Simulation summary

[DFT-LDA] rock-salt MgO with 1 Ti in place of Mg and 2 Li in place of Mg in a 16 f.u. cell, most stable ordering found, relaxed to zero stress, space group I4/mmm, pc axes ordered a ≤ b ≤ c, single domain at 0 K, clamped lattice (remark: not checked against measurements; r2SCAN+rVV10 misses the rise in permittivity seen in real (Be,Mg)O films): permittivity between fields of ±1 MV/cm (along c) = 12.8, polarization induced by 1 MV/cm (along c) = 1.05 μC/cm², energy density stored at 1 MV/cm (along c) = 0.52 J/cm³